r²SCAN+rVV10 predicts that wurtzite ZnO with Li on 8.33% of the cation sites and compensating vacancies on 4.17% of the O sites (σ = 0, single SQS configuration, Zn44Li4O46) has a (Z*11 + Z*22)/2 of Zn, mean, with axis 3 along c of 2.01 e, a mean Z*∥(Zn), parallel to c of 2.14 e, a (Z*11 + Z*22)/2 of Li, mean, with axis 3 along c of 1.05 e, a mean Z*∥(Li), parallel to c of 0.94 e, a (Z*11 + Z*22)/2 of O, mean, with axis 3 along c of -2.01 e and a mean Z*∥(O), parallel to c of -2.12 e.

r²SCAN+rVV10 predicts that wurtzite-phase ZnO (relaxed lattice, no epitaxial constraint) has a (Z*11 + Z*22)/2 of Zn, mean, with axis 3 along c of 2.09 e, a mean Z*∥(Zn), parallel to c of 2.14 e, a (Z*11 + Z*22)/2 of O, mean, with axis 3 along c of -2.09 e and a mean Z*∥(O), parallel to c of -2.14 e.

r²SCAN+rVV10 gives wurtzite ZnO with Li on 25% of the cation sites and Ga on 25% of the cation sites (stress-free, one quasi-random Zn24Li12Ga12O48 cell) a (Z*11 + Z*22)/2 of Zn, mean, with axis 3 along c of 2.02 e, a mean Z*∥(Zn), parallel to c of 2.08 e, a (Z*11 + Z*22)/2 of Li, mean, with axis 3 along c of 1.03 e, a mean Z*∥(Li), parallel to c of 1.05 e, a (Z*11 + Z*22)/2 of Ga, mean, with axis 3 along c of 2.72 e and a mean Z*∥(Ga), parallel to c of 2.81 e.

r²SCAN+rVV10 predicts that oxygen-deficient wurtzite ZnO (2.08% of O sites vacant, no charge compensation) (unstrained Zn48O47 supercell) has a (Z*11 + Z*22)/2 of Zn, mean, with axis 3 along c of 2.07 e, a mean Z*∥(Zn), parallel to c of 2.12 e, a (Z*11 + Z*22)/2 of O, mean, with axis 3 along c of -2.11 e and a mean Z*∥(O), parallel to c of -2.17 e.

r²SCAN+rVV10 gives Sr-doped wurtzite ZnO with Sr on 4.17% of cation sites (σ = 0, single SQS configuration, Zn46Sr2O48) a (Z*11 + Z*22)/2 of Zn, mean, with axis 3 along c of 2.08 e, a mean Z*∥(Zn), parallel to c of 2.13 e, a (Z*11 + Z*22)/2 of Sr, mean, with axis 3 along c of 2.41 e, a mean Z*∥(Sr), parallel to c of 2.48 e, a (Z*11 + Z*22)/2 of O, mean, with axis 3 along c of -2.09 e and a mean Z*∥(O), parallel to c of -2.14 e.

r²SCAN+rVV10 gives Sr-doped wurtzite Zn0.67Mg0.33O with Sr on 8.33% of cation sites (σ = 0, single SQS configuration, Zn28Mg16Sr4O48) a (Z*11 + Z*22)/2 of Zn, mean, with axis 3 along c of 2.01 e, a mean Z*∥(Zn), parallel to c of 2.05 e, a (Z*11 + Z*22)/2 of Mg, mean, with axis 3 along c of 1.88 e, a mean Z*∥(Mg), parallel to c of 1.97 e, a (Z*11 + Z*22)/2 of Sr, mean, with axis 3 along c of 2.34 e and a mean Z*∥(Sr), parallel to c of 2.39 e.

r²SCAN+rVV10 gives Be-doped wurtzite ZnO with Be on 25% of cation sites ((0001) film, equibiaxial strain -1%, one SQS realization, cell contents Zn36Be12O48) a (Z*11 + Z*22)/2 of Zn, mean, with axis 3 along c of 2.02 e, a mean Z*∥(Zn), parallel to c of 2.11 e, a (Z*11 + Z*22)/2 of Be, mean, with axis 3 along c of 1.93 e, a mean Z*∥(Be), parallel to c of 1.96 e, a (Z*11 + Z*22)/2 of O, mean, with axis 3 along c of -2.00 e and a mean Z*∥(O), parallel to c of -2.07 e.

r²SCAN+rVV10 gives wurtzite ZnO with Ca on 8.33% of the cation sites ((0001) film at 0% biaxial strain, one quasi-random Zn44Ca4O48 cell) a (Z*11 + Z*22)/2 of Zn, mean, with axis 3 along c of 2.07 e, a mean Z*∥(Zn), parallel to c of 2.11 e, a (Z*11 + Z*22)/2 of Ca, mean, with axis 3 along c of 2.28 e, a mean Z*∥(Ca), parallel to c of 2.36 e, a (Z*11 + Z*22)/2 of O, mean, with axis 3 along c of -2.09 e and a mean Z*∥(O), parallel to c of -2.13 e.

r²SCAN+rVV10 gives Zn-substituted polar orthorhombic Hf0.5Zr0.5O2 with Zn on 3.12% of cation sites and 1.56% of the O sites vacant to compensate it ((111) film, equibiaxial strain 0%, one SQS realization, cell contents Zr16Hf15ZnO63) an average dynamical charge of Zn, Born (transverse) of 2.40 e, an average dynamical charge of Hf, Born (transverse) of 5.22 e, an average dynamical charge of Zr, Born (transverse) of 5.30 e and an average dynamical charge of O, Born (transverse) of -2.63 e.

r²SCAN+rVV10 predicts that wurtzite ZnO with Mg on 50% of the cation sites ((0001) film at +3% biaxial strain, one quasi-random Zn24Mg24O48 cell) has a (Z*11 + Z*22)/2 of Zn, mean, with axis 3 along c of 2.01 e, a mean Z*∥(Zn), parallel to c of 2.04 e, a (Z*11 + Z*22)/2 of Mg, mean, with axis 3 along c of 1.87 e, a mean Z*∥(Mg), parallel to c of 2.02 e, a (Z*11 + Z*22)/2 of O, mean, with axis 3 along c of -1.94 e and a mean Z*∥(O), parallel to c of -2.03 e.

r²SCAN+rVV10 predicts that wurtzite Zn0.67Mg0.33O with yttrium substituted on 8.33% of cation sites and a compensating cation-vacancy concentration of 4.17% of cation sites (σ = 0, single SQS configuration, Zn26Mg16Y4O48) has a (Z*11 + Z*22)/2 of Zn, mean, with axis 3 along c of 2.01 e, a mean Z*∥(Zn), parallel to c of 2.04 e, a (Z*11 + Z*22)/2 of Mg, mean, with axis 3 along c of 1.89 e, a mean Z*∥(Mg), parallel to c of 1.98 e, a (Z*11 + Z*22)/2 of Y, mean, with axis 3 along c of 3.43 e and a mean Z*∥(Y), parallel to c of 3.69 e.

r²SCAN+rVV10 predicts that Cd-doped wurtzite ZnO with Cd on 25% of cation sites ((0001) film, equibiaxial strain -2%, one SQS realization, cell contents Zn36Cd12O48) has a (Z*11 + Z*22)/2 of Zn, mean, with axis 3 along c of 2.11 e, a mean Z*∥(Zn), parallel to c of 2.21 e, a (Z*11 + Z*22)/2 of Cd, mean, with axis 3 along c of 2.20 e, a mean Z*∥(Cd), parallel to c of 2.32 e, a (Z*11 + Z*22)/2 of O, mean, with axis 3 along c of -2.13 e and a mean Z*∥(O), parallel to c of -2.24 e.

r²SCAN+rVV10 gives wurtzite ZnO with indium substituted on 4.17% of cation sites and a compensating cation-vacancy concentration of 2.08% of cation sites (σ = 0, single SQS configuration, Zn45In2O48) a (Z*11 + Z*22)/2 of Zn, mean, with axis 3 along c of 2.09 e, a mean Z*∥(Zn), parallel to c of 2.13 e, a (Z*11 + Z*22)/2 of In, mean, with axis 3 along c of 2.90 e, a mean Z*∥(In), parallel to c of 3.24 e, a (Z*11 + Z*22)/2 of O, mean, with axis 3 along c of -2.08 e and a mean Z*∥(O), parallel to c of -2.14 e.

r²SCAN+rVV10 gives wurtzite ZnO with Na on 8.33% of the cation sites and Ga on 8.33% of the cation sites (stress-free, one quasi-random Zn40Na4Ga4O48 cell) a (Z*11 + Z*22)/2 of Zn, mean, with axis 3 along c of 2.07 e, a mean Z*∥(Zn), parallel to c of 2.10 e, a (Z*11 + Z*22)/2 of Na, mean, with axis 3 along c of 1.00 e, a mean Z*∥(Na), parallel to c of 1.06 e, a (Z*11 + Z*22)/2 of Ga, mean, with axis 3 along c of 2.80 e and a mean Z*∥(Ga), parallel to c of 2.79 e.

r²SCAN+rVV10 predicts that ZrO2 with the monoclinic P21/c structure, Zn acceptors on 3.12% of the cation sublattice, O-site vacancies (1.56%) providing charge compensation (+2% biaxial strain relative to the polar phase's (111) plane, lowest-energy orientation for this phase, one Zr31ZnO63 SQS cell) has an average dynamical charge of Zn, Born (transverse) of 2.50 e, an average dynamical charge of Zr, Born (transverse) of 5.29 e and an average dynamical charge of O, Born (transverse) of -2.64 e.

r²SCAN+rVV10 predicts that Ca-doped wurtzite Zn0.67Mg0.33O with Ca on 8.33% of cation sites (σ = 0, single SQS configuration, Zn28Mg16Ca4O48) has a (Z*11 + Z*22)/2 of Zn, mean, with axis 3 along c of 2.01 e, a mean Z*∥(Zn), parallel to c of 2.04 e, a (Z*11 + Z*22)/2 of Mg, mean, with axis 3 along c of 1.88 e, a mean Z*∥(Mg), parallel to c of 1.96 e, a (Z*11 + Z*22)/2 of Ca, mean, with axis 3 along c of 2.22 e and a mean Z*∥(Ca), parallel to c of 2.29 e.

r²SCAN+rVV10 gives Be-doped wurtzite ZnO with Be on 4.17% of cation sites (σ = 0, single SQS configuration, Zn46Be2O48) a (Z*11 + Z*22)/2 of Zn, mean, with axis 3 along c of 2.08 e, a mean Z*∥(Zn), parallel to c of 2.13 e, a (Z*11 + Z*22)/2 of Be, mean, with axis 3 along c of 1.97 e, a mean Z*∥(Be), parallel to c of 1.99 e, a (Z*11 + Z*22)/2 of O, mean, with axis 3 along c of -2.07 e and a mean Z*∥(O), parallel to c of -2.13 e.

r²SCAN+rVV10 gives ZnO (wurtzite), Li content 16.7% and Sc content 16.7% of cation sites (σ = 0, single SQS configuration, Zn32Li8Sc8O48) a (Z*11 + Z*22)/2 of Zn, mean, with axis 3 along c of 2.04 e, a mean Z*∥(Zn), parallel to c of 2.09 e, a (Z*11 + Z*22)/2 of Li, mean, with axis 3 along c of 1.02 e, a mean Z*∥(Li), parallel to c of 1.05 e, a (Z*11 + Z*22)/2 of Sc, mean, with axis 3 along c of 3.27 e and a mean Z*∥(Sc), parallel to c of 3.58 e.

r²SCAN+rVV10 gives tetragonal P42/nmc ZrO2 with Zn substituting 3.12% of the cation sites and charge-compensating vacancies on 1.56% of the O sites (σ = 0, single SQS configuration, Zr31ZnO63) an average dynamical charge of Zn, Born (transverse) of 2.35 e, an average dynamical charge of Zr, Born (transverse) of 5.42 e and an average dynamical charge of O, Born (transverse) of -2.70 e.

r²SCAN+rVV10 predicts that Be-doped wurtzite ZnO with Be on 8.33% of cation sites ((0001) film, equibiaxial strain -1%, one SQS realization, cell contents Zn44Be4O48) has a (Z*11 + Z*22)/2 of Zn, mean, with axis 3 along c of 2.05 e, a mean Z*∥(Zn), parallel to c of 2.13 e, a (Z*11 + Z*22)/2 of Be, mean, with axis 3 along c of 1.95 e, a mean Z*∥(Be), parallel to c of 2.00 e, a (Z*11 + Z*22)/2 of O, mean, with axis 3 along c of -2.05 e and a mean Z*∥(O), parallel to c of -2.12 e.

r²SCAN+rVV10 gives wurtzite ZnO with scandium substituted on 4.17% of cation sites and a compensating cation-vacancy concentration of 2.08% of cation sites (σ = 0, single SQS configuration, Zn45Sc2O48) a (Z*11 + Z*22)/2 of Zn, mean, with axis 3 along c of 2.08 e, a mean Z*∥(Zn), parallel to c of 2.12 e, a (Z*11 + Z*22)/2 of Sc, mean, with axis 3 along c of 3.26 e, a mean Z*∥(Sc), parallel to c of 3.49 e, a (Z*11 + Z*22)/2 of O, mean, with axis 3 along c of -2.09 e and a mean Z*∥(O), parallel to c of -2.13 e.

r²SCAN+rVV10 predicts that wurtzite ZnO with titanium substituted on 4.17% of cation sites and a compensating cation-vacancy concentration of 4.17% of cation sites (σ = 0, single SQS configuration, Zn44Ti2O48) has a (Z*11 + Z*22)/2 of Zn, mean, with axis 3 along c of 2.08 e, a mean Z*∥(Zn), parallel to c of 2.13 e, a (Z*11 + Z*22)/2 of Ti, mean, with axis 3 along c of 3.57 e, a mean Z*∥(Ti), parallel to c of 3.82 e, a (Z*11 + Z*22)/2 of O, mean, with axis 3 along c of -2.05 e and a mean Z*∥(O), parallel to c of -2.11 e.

r²SCAN+rVV10 predicts that Ca-doped wurtzite ZnO with Ca on 33.3% of cation sites (σ = 0, single SQS configuration, Zn32Ca16O48) has a (Z*11 + Z*22)/2 of Zn, mean, with axis 3 along c of 2.04 e, a mean Z*∥(Zn), parallel to c of 2.02 e, a (Z*11 + Z*22)/2 of Ca, mean, with axis 3 along c of 2.23 e, a mean Z*∥(Ca), parallel to c of 2.34 e, a (Z*11 + Z*22)/2 of O, mean, with axis 3 along c of -2.10 e and a mean Z*∥(O), parallel to c of -2.12 e.

r²SCAN+rVV10 gives wurtzite ZnO with yttrium substituted on 8.33% of cation sites and a compensating cation-vacancy concentration of 4.17% of cation sites (σ = 0, single SQS configuration, Zn42Y4O48) (remark: the cell is held, and may deform if free) a (Z*11 + Z*22)/2 of Zn, mean, with axis 3 along c of 2.07 e, a mean Z*∥(Zn), parallel to c of 2.11 e, a (Z*11 + Z*22)/2 of Y, mean, with axis 3 along c of 3.69 e, a mean Z*∥(Y), parallel to c of 3.84 e, a (Z*11 + Z*22)/2 of O, mean, with axis 3 along c of -2.12 e and a mean Z*∥(O), parallel to c of -2.17 e.

r²SCAN+rVV10 gives oxygen-deficient wurtzite Zn0.67Mg0.33O (6.25% of O sites vacant, no charge compensation) (σ = 0, single SQS configuration, Zn32Mg16O45) a (Z*11 + Z*22)/2 of Zn, mean, with axis 3 along c of 1.92 e, a mean Z*∥(Zn), parallel to c of 2.00 e, a (Z*11 + Z*22)/2 of Mg, mean, with axis 3 along c of 1.94 e, a mean Z*∥(Mg), parallel to c of 1.99 e, a (Z*11 + Z*22)/2 of O, mean, with axis 3 along c of -2.05 e and a mean Z*∥(O), parallel to c of -2.13 e.

r²SCAN+rVV10 gives Hf0.5Zr0.5O2 with the monoclinic P21/c structure, Zn acceptors on 3.12% of the cation sublattice, O-site vacancies (1.56%) providing charge compensation (σ = 0, single SQS configuration, Zr16Hf15ZnO63) an average dynamical charge of Zn, Born (transverse) of 2.45 e, an average dynamical charge of Hf, Born (transverse) of 5.16 e, an average dynamical charge of Zr, Born (transverse) of 5.23 e and an average dynamical charge of O, Born (transverse) of -2.60 e.

r²SCAN+rVV10 predicts that Mg-doped wurtzite ZnO with Mg on 41.7% of cation sites (σ = 0, single SQS configuration, Zn28Mg20O48) has a (Z*11 + Z*22)/2 of Zn, mean, with axis 3 along c of 2.00 e, a mean Z*∥(Zn), parallel to c of 2.04 e, a (Z*11 + Z*22)/2 of Mg, mean, with axis 3 along c of 1.87 e, a mean Z*∥(Mg), parallel to c of 1.97 e, a (Z*11 + Z*22)/2 of O, mean, with axis 3 along c of -1.95 e and a mean Z*∥(O), parallel to c of -2.01 e.